Computed values

crystal, case, theory, remark, activation barrier for ferroelectric switching [meV per formula unit], "energy offset of the reversed-polarization state from the starting state, without dopant migration [meV per formula unit]", P_sp (half the switching charge along c) [μC/cm2]
polar orthorhombic (Pca21) Hf0.5Zr0.5O2 with Cr on 18.8% of the cation sites and compensating vacancies on 4.69% of the O sites, "no applied stress, one quasirandom Hf13Zr13Cr6O61 supercell, single-domain homogeneous reversal, Pbcm-mediated, O crossing from one side of the cation planes to the other", r2SCAN+rVV10, not checked against measurements; an electronic state is unsure, 193.6, 23.9, 80.7